## SrScInO4 (space group Cmc21)
r2SCANh results
remark: doubtful: it includes the strain energy of another functional's geometry
mixing enthalpy with respect to Cmcm SrSc2O4 and Cmcm SrIn2O4: 13.71 meV/atom